DFT results

Calculations on Ni₂Te₃O₉ [P6₃/m, #176] with PBE+U yield a magnetic moment of 0.00 μB/atom.
With r²SCAN, we obtain for Ni3Mn2O7 [Cmc21] a magnetic moment of 0.86 μB/atom.
Calculations on WFeZn2 [P4/mmm] with GGA-PBEsol yield a magnetic moment of 0.65 μB/atom.
Calculations on SrCaRu₂O₆ [I4̄2m, #121] with WC yield a magnetic moment of 0.36 μB/atom.
Calculations on Pd₅Co₃Ni₂ [Cmmm, #65] (at the lattice parameters of Fe₅Co₃Ni₂) with revPBE yield a magnetic moment of 0.85 μB/atom.
Calculations on WCrTe₄ [P6̄m2, #187] with GGA-PBE yield a magnetic moment of 0.34 μB/atom.
With GGA-PBEsol, we obtain for Mn2STe [Pm] (-0.75% uniaxial strain along [100]) a magnetic moment of 0.00 μB/atom.
Calculations on Fe₃PtPdNi [Amm2, #38] (uniaxial strain ∥ [100]: +1.6%, transverse dimensions constant) with GGA-PBE yield a magnetic moment of 1.67 μB/atom.
Calculations on CaNi₂O₄ [I4₁/a, #88] (+2.4% (001) biaxial strain) with GGA-PBEsol yield a magnetic moment of 0.29 μB/atom.
Calculations on LaVNbO₆ [C2, #5] with PBE+U yield a magnetic moment of 0.11 μB/atom.
With GGA-PBEsol, we obtain for TaCr₄C₅ [R3̄m, #166] (FM ordering) (remark: doubtful) a magnetic moment of 0.48 μB/atom.
Calculations on layered perovskite Sr2RuO4 [I4/mmm] with revPBE yield a magnetic moment of 0.05 μB/atom.